trigonal LuLiTe₂(112̄0) surface [P3̄m1], d_slab = 6.3 Å by TASK -> CBM depth below vacuum 2.90 eV